Calculated properties

r2SCAN-D4//PBE0-D3(BJ) run on gas-phase reaction Rh(EtCp)(cod) → RhH(cod) + cyclo[C(CHCH3)CHCHCHCH], cod: 1,5-cyclooctadiene (remark: not checked against measurements) finished: reaction enthalpy at 298 K = 308.5 kJ mol⁻¹
HSE06 hybrid DFT run on wurtzite gallium nitride (No. 186), F interstitial (F_{i}), in its lowest form at each charge (remark: not checked against measurements) finished: shift of the defect formation energy on -1.5% hydrostatic volume change, q = -1, Fermi level pinned at the valence band maximum = 158 meV, shift of the defect formation energy on +1.5% hydrostatic volume change, q = -1, Fermi level pinned at the valence band maximum = -154 meV, ΔE_form (-2% biaxial strain, (001) plane, q = -1, EF at VBM) = 254 meV, ΔE_form (+2% biaxial strain, (001) plane, q = -1, EF at VBM) = -386 meV, E_form(ε = -1%) − E_form(ε = 0), uniaxial σ ∥ [100], q = -1, EF = EV, lowest-energy orientation = 6 meV, E_form(ε = +1%) − E_form(ε = 0), uniaxial σ ∥ [100], q = -1, EF = EV, lowest-energy orientation = -79 meV
RPBE//rev-vdW-DF2 run on the reaction MoF6(g) + 7 SiH3Cl(g) → MoSi2(s) + 3/2 SiF4(g) + 7/2 SiCl2(g) + 21/2 H2(g) (remark: this method missed its lab check, putting depositions too far uphill) finished: ΔE_rxn (electronic) = -2.72 eV, Gibbs free energy change at 200 °C for gaseous reactants and products each at 1 bar = -7.23 eV, Gibbs free energy change at 300 °C for gaseous reactants and products each at 1 bar = -8.07 eV, Gibbs free energy change at 400 °C for gaseous reactants and products each at 1 bar = -8.92 eV
r2SCAN meta-GGA run on a-GaZnO (Ga:Zn = 2:1), Ga atom (bonded to 6 O; 2.89 Å from the defect) at interstitial H (charge +1; as a hydroxyl; nearest metals Zn at 2.2 Å, Zn at 2.4 Å, Zn at 2.5 Å, Ga at 2.7 Å and Zn at 2.9 Å) (remark: such values missed their lab check; a learned potential made the glass) finished: ⁷¹Ga quadrupolar coupling constant C_Q = -19.8 MHz, quadrupolar asymmetry parameter ηQ = 0.60
ωB97X-D3(BJ) run on gaseous GaCl(NMe2)2⁺, doublet, cation of: chlorobis(dimethylamido)gallium finished: net Hirshfeld charge on the Ga atom = 0.61 e, net Hirshfeld charge on the Cl atom = -0.13 e, minimum Hirshfeld charge of any NMe2 ligand = 0.02 e, highest Hirshfeld charge on an NMe2 ligand = 0.49 e, Hirshfeld spin on Ga = 0.02, Hirshfeld spin on Cl = 0.00
PBE0-D3(BJ) run on gas-phase reaction InHEt2 → InHEt + Et finished: length of the In-C bond to the dissociating ligand before dissociation = 2.173 Å, sum of Wiberg-Mayer bond orders to the leaving ligand = 0.85, reciprocal of the compliance constant of the bond that breaks = 179 N/m, atoms-in-molecules (AIM) charge on the leaving ligand in the reactant = -0.39 e, De (frozen fragment geometries) = 280 kJ mol⁻¹
r2SCAN+rVV10//rev-vdW-DF2 run on hydrogen transfer from adsorbed Ta(NH3)Br5 to the N-terminated ε-TaN(10-11) surface to form adsorbed Ta(NH2)Br5 (remark: this method puts whole depositions too far uphill) finished: reaction energy for separately adsorbed reactants and products = -1.52 eV
transition-state theory on optB88-vdW//r2SCAN+rVV10 run on clean (110) facet of W, reaction C4H7O* + H2O → butanal + OH* at a full inhibitor layer of butanal (bound by butanal → C4H7O* + ½ H2; 4.0 per nm²), 1.48 nm² cell, gas at 10 Pa (remark: r2SCAN+rVV10 missed its lab check on layers' densities and losses; a higher saddle may lie on the way; other bonds change too; the loss may only thin the layer) finished: base-10 logarithm of the per-site net rate in s⁻¹ at 150 °C, assuming no competing reactions = -8.7, base-10 logarithm of the per-site net rate in s⁻¹ at 250 °C, assuming no competing reactions = -7.0, base-10 logarithm of the per-site net rate in s⁻¹ at 350 °C, assuming no competing reactions = -5.8, base-10 logarithm of the per-site net rate in s⁻¹ at 450 °C, assuming no competing reactions = -4.9
DFT (PBEsol) run on bcc Mo(110) / FeB-type TiSi(010) junction, listed from the bottom up, matched at 14:3 surface cells, strained by up to 1.6%, each crystal's close-packed rows turned from the last one's by 1° (remark: the same calculation in r2SCAN missed its lab check; an idealized interface; a lower structure may exist) finished: work of adhesion between bottom Mo and top TiSi = 4.03 J/m^2
PBE0-D3(BJ)//ωB97X-D3(BJ) run on the gas-phase dissociation Rh(O2CH) → Rh + O2CH (remark: not checked against measurements; a ground state's spin is unsure; an atom's spin-orbit lowering may be too small) finished: 0 K bond dissociation energy = 3.51 eV
PBEsol on r2SCAN+rVV10 geometries run on RP-phase Sr4Ti3O10, (001) film at -0.5% biaxial strain, space group Cmce, the ideal Ruddlesden-Popper cell's axes a ≤ b (remark: not checked against measurements) finished: average Born effective charge of O along the a axis = -3.14 e, average Born effective charge of O along the b axis = -3.14 e, average Born effective charge of O along the c axis = -2.90 e
r2SCAN on HSE06 geometries run on α-quartz silica, B at the Si position complexed with N at the O position (B_{Si}–N_{O}), charge +1, spin 1/2, about C1 symmetry, nucleus: O with 2 Si at 1.59 to 1.62 Å, 3.57 Å from the atom with the most spin finished: ¹⁷O NQCC = -5.05 MHz, net spin within the atom's Voronoi cell = 0.019 electrons
r2SCAN with half a core hole run on a-InZnO (In:Zn = 1:3), O atom (of a hydroxyl; neighbours Zn at 1.99 Å (which has 4 O), Zn at 2.01 Å (4 O), Zn at 2.02 Å (4 O); H at 0.995 Å; 1.0 Å from the defect) at interstitial H (charge +1; as a hydroxyl; nearest metals Zn at 2.5 Å, Zn at 2.5 Å, Zn at 2.5 Å, Zn at 2.6 Å and Zn at 2.7 Å), 1 eV broadening, energy scale calibrated to ZnO's measured peak (remark: such values missed their lab check; a learned potential made the glass) finished: O K-edge absorption onset at a cross section of 0.25 Mb = 534.03 eV, intensity-weighted mean energy of the O K-edge absorption (528–548 eV) = 540.26 eV, O K-edge XANES peak energy (peak 1 of 3) = 536.6 eV, O K-edge photoabsorption peak location (no. 2 of 3) = 539.9 eV, energy position of peak 3 of 3 in the O K-edge absorption spectrum = 541.9 eV
DFT (PBEsol) run on (11-25) twin boundary in MoP with the WC structure (remark: not checked against measurements; may not be converged) finished: W_sep = 3.19 J/m^2
r2SCAN meta-GGA run on InN (P63mc), basal 90° Shockley partial, Burgers vector 1/3⟨1-100⟩, line along ⟨11-20⟩, glide plane (0001), core structure: glide set, with the double-period reconstruction, dipole array with cores 17 Å apart (remark: this method missed its lab check; the cell has little or no gap, so it may not be converged; depends a little on where the elastic correction puts the line; the structures' cores lie at unlike spacings) finished: relative core energy ΔE_core (vs the r2SCAN ground-state core, mean of In and N cores) = 0.072 eV/Å
scalar-relativistic r2SCAN run on isolated neutral In–Au atom pair, lowest electronic state found finished: highest occupied molecular orbital (HOMO) energy at r = 0.9 Å = -6.24 eV, highest occupied molecular orbital (HOMO) energy at r = 1 Å = -6.51 eV, highest occupied molecular orbital (HOMO) energy at r = 1.1 Å = -6.11 eV, highest occupied molecular orbital (HOMO) energy at r = 1.2 Å = -5.35 eV, highest occupied molecular orbital (HOMO) energy at r = 1.3 Å = -4.62 eV, highest occupied molecular orbital (HOMO) energy at r = 1.4 Å = -4.14 eV
transition-state theory on r2SCAN+rVV10 run on amorphous Si3N4, surface groups: 4.3 NH2/nm² + 4.3 NH/nm², reaction Ru(tmm)(CO)3 → Ru(tmm)(CO)2* + CO (Ru(tmm)(CO)3 = tricarbonyl(trimethylenemethane)ruthenium) at a full inhibitor layer of benzoic acid (bound by PhCOOH + NH2* → C7H5O2* + NH3; 4.3 per nm²), 1.16 nm² cell, gas at 10 Pa (remark: not checked against measurements; from a constrained structure, not a true saddle; its edge-sharing tetrahedra may be unusually reactive; one patch of a glass that a learned potential made; the slab has a lower form; with estimated vibrations) finished: log10 of the first-order pre-exponential factor for reaction of the adsorbed species in s⁻¹ at 250 °C = 13.5, base-10 logarithm of the unimolecular rate constant from the adsorbed state in s⁻¹ at 250 °C = -35.0
r2SCAN+rVV10 run on unpassivated Mo(110) surface, reaction N2H4 → NH2* + NH2* (dissociative adsorption), 1.12 nm² cell finished: d(N–N) at the TS (bond cleaved) = 1.81 Å, lower bound on ν‡ (imaginary mode, absolute value) = 606 cm⁻¹
ωB97X-D3(BJ) run on gaseous Si(NCO)2⁻, doublet, anion of: bis(isocyanato)silicon finished: net Hirshfeld charge on the Si atom = -0.11 e, Hirshfeld charge on each isocyanato ligand = -0.45 e, Hirshfeld spin on Si = 0.76, Hirshfeld spin population on each isocyanato ligand = 0.12
rev-vdW-DF2 run on otherwise H-covered Ge(001)-2×1, with its top layer of Si, band of the bend of SiH bonded to Cl and two Ge (the higher in wavenumber of 2 such; one mode per cell) at the reacting site before the step Cl* + H* → HCl(g) (with both atoms from the first of two neighbouring top atoms that aren't dimerised (SiH-Cl and SiH-H); each site atom also has an outer H), 2.6 nm² cell finished: ω_harm = 725 cm⁻¹
HSE06 hybrid DFT run on C adatom on freestanding monolayer 1T-SnS2 (remark: the same atoms are lower as another defect; such values missed their lab check) finished: (0/-) acceptor level above the valence band = 2.68 eV, (0/-) acceptor level below the conduction band = -0.15 eV, (0/-1) charge transition level relative to the vacuum level = -4.77 eV
detailed balance with unit sticking on RPBE//rev-vdW-DF2 run on adsorbed F atom on γ-TiAl(110) with Al termination (remark: the same calculation in rev-vdW-DF2 missed its lab check on binding energies) finished: log10 of the desorption rate constant in s⁻¹ at 200 °C = -36.7, log10 of the desorption rate constant in s⁻¹ at 300 °C = -27.8, log10 of the desorption rate constant in s⁻¹ at 400 °C = -21.5
r2SCAN+rVV10 run on T-phase (P42/nmc) Hf0.5Zr0.5O2 (001) film with 6 layers of metal ions and vacuum on both sides, indexed on a 3.6 × 3.6 × 5.2 Å cell, Hf and Zr in alternate planes, at +3% biaxial strain, bare, held to its symmetry (remark: not checked against measurements; keeps its phase only while its symmetry is held) finished: E_surf (mean of both faces, relative to the equally strained crystal) = 1.68 J/m^2, formation energy from unstrained monoclinic (P21/c) bulk = 676.9 meV per cation, ΔE above the lowest-energy configuration found for the same film = 112 meV per cation, absolute difference in E_vac between the top and bottom surfaces = 0.00 eV
HSE06-D3(BJ)//r2SCAN+rVV10 run on otherwise clean Si(001)-2×1, reaction H* + H* → H2(g) (recombinative desorption) at neighbouring atoms of two dimers in one row (Si-H and C-H), 2.36 nm² cell (remark: not checked against measurements; a state with two lone dangling bonds may have a lower, spin-polarized form) finished: reaction energy ΔEr to the isolated products = 2.01 eV, reaction energy to the adsorbed products, before desorption = 1.94 eV, desorption energy E_des (gaseous product) = 0.07 eV
PBE0-D3(BJ) run on gas-phase reaction RhCp(CO)(PEt3) → RhCp(CO) + PEt3 (remark: not checked against measurements; a ground state's spin is unsure) finished: ΔH_diss(298 K) of the bond = 267.2 kJ mol⁻¹, ΔS(298 K, 1 bar) for the reaction = 195 J/(mol K)
ωB97X-D3(BJ) run on the transition state of the gas-phase protolysis MoH2Cp2 + HI → MoHCp2I + H2, singlet path finished: abs(ν_imag) = 603 cm⁻¹, bond length d_Mo–H of the additional bond between the two reacting species = 2.45 Å, Mayer bond order (MBO) of the additional Mo–H bond linking the reactants = 0.17, overall charge on the first reactant's atoms by Hirshfeld (stockholder) partitioning = 0.57 e
ωB97X-D3(BJ) run on gaseous MnI(CO)⁺, sextet, cation of: carbonyliodomanganese finished: Mn-I internuclear distance = 2.422 Å, Mn-C internuclear distance = 2.263 Å, bond angle ∠(C–Mn–I) = 179 degrees
CCSD(T)//ωB97X-D3(BJ) run on the gas-phase dissociative ionization e⁻ + AlBr3(CO) → AlBr2(CO)⁺ + Br + 2 e⁻ (remark: not checked against measurements) finished: thermodynamic threshold (T = 0 K) = 11.17 eV
r2SCAN meta-GGA run on In-Ga-Zn oxide (amorphous, 1:4:1 metal atomic ratio), Ga atom (neighbours O at 1.81, 1.88, 1.88 and 1.91 Å; nearest metal Ga at 3.08 Å; 4.9 Å from the defect) at an O vacancy (charge +1; the missing O was bonded to 3 Ga; nearest metals Ga at 1.7 Å, Ga at 1.9 Å, Ga at 2.6 Å, Zn at 3.4 Å and Ga at 3.4 Å) (remark: a learned potential made the glass; this form is never the stable one in HSE06) finished: s-projected atomic spin population (PAW sphere) = 0.001 electrons, p spin population ρp inside the atom's PAW sphere = 0.001 electrons, d contribution to the atomic spin moment inside the PAW sphere = 0.001 electrons
scalar-relativistic MP2 run on an isolated pair of neutral Zn and Hf atoms, lowest electronic state found, classical scattering by the repulsive part of the potential, by centre-of-mass energy (remark: not checked against measurements; less sure, as one determinant describes the pair poorly) finished: transport cross-section σtr at E = 100 eV = 4.29 Å²
DFT (PBEsol) run on Pca2₁ ZrO2, (001) film at -3% biaxial strain, single domain, axis 1 the long one and 3 along the polarization as counted from fluorite (remark: not checked against measurements; functionals disagree widely) finished: out-of-plane d33,f of a substrate-clamped film = -1.28 pm/V
HSE06 on r2SCAN geometries run on In-Ga-Zn oxide (amorphous, 5:1:3 metal atomic ratio), O atom (bonded to 1 In and 3 Zn; 2.95 Å from the defect) at interstitial H (charge -1; as H on metal; nearest metals Zn at 1.6 Å, Zn at 1.7 Å, Zn at 2.9 Å, In at 2.9 Å and Ga at 3.0 Å) (remark: such values missed their lab check; a learned potential made the glass; usually not the lowest form at this charge; the sign means little, as η is near 1) finished: nuclear quadrupole coupling constant C_Q of ¹⁷O = -2.04 MHz